| crystal | symmetry | system | functional | remark | result |
|---|---|---|---|---|---|
| amorphous Al2O3 on amorphous InGaZn4O7 | - | added N atom (bonded to 2 Al at 1.86 to 1.91 Å, 1 Ga at 1.95 Å and 1 Zn at 1.99 Å; 1.3 Å into the amorphous Al2O3 from the interface) at an O vacancy with 2 N in place of 2 O beside it (charge +2; 1.2 Å into the amorphous Al2O3 from the interface) in a stack | r²SCAN ΔSCF on HSE06 geometries | atoms' shifts narrowly missed their lab check; one small model of the interface; includes a wider rearrangement of the stack | core-level N 1s binding energy (on a scale that puts the mean O 1s line of the amorphous Al2O3 at 531 eV, calibrated to one measured line of each element) 397.22 eV |
| bulk Cu2O crystal | Pn-3m | etch reaction 1/2 Cu2O(s) + HCl(g) + TMEDA(g) → CuCl(TMEDA)(g) + 0.5 H2O(g) (TMEDA = tetramethylethylenediamine) | HSE06-D3(BJ)//r²SCAN+rVV10 | only r2SCAN+rVV10 has a lab check's verdict | overall reaction energy per atom removed -0.47 eV |